Simulation summary

Within HSE06 hybrid DFT, a pair made of substitutional lanthanum on the zirconium site and substitutional tungsten on the hafnium site (La_Zr–W_Hf) in ordered Hf0.5Zr0.5O2 [Pc] (polar orthorhombic phase, Hf and Zr in alternate (001) planes, charge 0, spin 1/2, about C1 symmetry, nucleus: Hf with 7 O at 2.04 to 2.25 Å, 3.84 Å from the atom with the most spin) (remark: hardly checked against measurements for such a metal; the isotropic part lacks core polarization) is found to have a smallest-magnitude principal value of the ¹⁷⁷Hf hyperfine tensor of 3.76 MHz, a ¹⁷⁷Hf HFC principal value Aii (second largest in magnitude) of 3.86 MHz and a hafnium-177 hyperfine interaction tensor eigenvalue farthest from zero of 5.10 MHz.
A pair made of substitutional yttrium on the hafnium site and hydrogen at an interstitial site (Y_Hf–H_i) in monoclinic HfO2 [P2_1/c] (charge -1, spin 1/2, about C1 symmetry, nucleus: Hf with 7 O at 2.12 to 2.24 Å and 1 H at 2.33 Å, with the most spin) was studied in HSE06 hybrid DFT (remark: hardly checked against measurements for such a metal; this charge is never the stable one; the orbital term is left out, and may be large; the isotropic part lacks core polarization), where its smallest-magnitude principal value of the ¹⁷⁷Hf hyperfine tensor equals -0.19 MHz, its ¹⁷⁷Hf HFC principal value Aii (second largest in magnitude) equals -18.1 MHz and its hafnium-177 hyperfine interaction tensor eigenvalue farthest from zero equals -26.9 MHz.
Within HSE06 hybrid DFT, F on O's site next to a vacancy of O in HfSiO4 [I41/amd] (charge -2, spin 1/2, about Cs symmetry, nucleus: Hf with 7 O at 2.20 to 2.72 Å and 1 Si at 2.51 Å, with the most spin) (remark: hardly checked against measurements for such a metal; the orbital term is left out, and may be large; the isotropic part lacks core polarization) is found to have a smallest-magnitude principal value of the ¹⁷⁷Hf hyperfine tensor of -32.2 MHz, a ¹⁷⁷Hf HFC principal value Aii (second largest in magnitude) of -44.6 MHz and a hafnium-177 hyperfine interaction tensor eigenvalue farthest from zero of -73.4 MHz.
Within HSE06 hybrid DFT, a pair made of substitutional gallium on the aluminum site and substitutional hafnium on the aluminum site (Ga_Al–Hf_Al) in alpha-Al2O3 [R-3c] (charge 0, spin 1/2, about C3 symmetry, nucleus: Hf with 6 O at 2.04 to 2.09 Å, part of the defect, 2.67 Å from the atom with the most spin) (remark: hardly checked against measurements for such a metal; this charge is never the stable one; the orbital term is left out, and may be large; the isotropic part lacks core polarization) is found to have a smallest-magnitude principal value of the ¹⁷⁷Hf hyperfine tensor of 31.1 MHz, a ¹⁷⁷Hf HFC principal value Aii (second largest in magnitude) of 31.1 MHz and a hafnium-177 hyperfine interaction tensor eigenvalue farthest from zero of 48.7 MHz.